First-principles data

r²SCAN run on Lu3TaO7 (021) surface (C2221, orthorhombic) finished: surface energy = 1.27 J/m²
r²SCAN run on lithiowodginite (LiTa3O8) finished: electron self-trapping energy = 0.16 eV, depth of the self-trapped electron's level = 0.79 eV
RPA, on RPBE's structures run on Zr9O2N4 (001) surface (C2/m, monoclinic), sites: 2 finished: adsorption energy of CO in the RPA = -1.36 eV
r²SCAN run on CoHf2N2 (I4/mmm, tetragonal) finished: formation energy = -1.55 eV per atom
r²SCAN run on Hf2CuN (010) surface (Cmcm, orthorhombic) finished: work function = 4.70 eV
r²SCAN run on TeSeO4 (11-1) surface (Ima2, orthorhombic) (remark: may be polar) finished: surface energy = 0.68 J/m²
r²SCAN run on Mn3Si4 (I4/mmm, tetragonal) finished: formation energy = -0.19 eV per atom
r²SCAN run on LaSbS3 (P212121) finished: formation energy = -1.39 eV per atom
r2SCAN, against HSE06's band edges run on ecandrewsite (zinc metatitanate), interstitial Cu atom (Cu_i) finished: defect's donor level, below the conduction-band bottom = 0.77 eV, defect's deepest level, from the nearer band edge = 2.27 eV
r²SCAN run on LiBiBr4 (C2/m) finished: net magnetic moment = 0.00 μB per atom
r²SCAN run on NbGeSb (P4/nmm) finished: density = 8.31 g/cm³, energy above competing phases = -47 meV/atom, cohesive energy = 4.66 eV/atom, states at Fermi level = 0.23 per eV per atom
r2SCAN, harmonic run on Zr2V2C3 (C2/m, monoclinic) finished: lowest optical phonon at Γ (negative if imaginary) by r2SCAN = 182 cm⁻¹, highest phonon at Γ without the LO shift by r2SCAN = 693 cm⁻¹, lowest phonon among the waves that double the cell (negative if imaginary) by r2SCAN = 97 cm⁻¹, most imaginary phonon (negative, or 0 if there is none) by r2SCAN = 0 cm⁻¹, top of the phonon spectrum by r2SCAN = 697 cm⁻¹, mean phonon frequency by r2SCAN = 394 cm⁻¹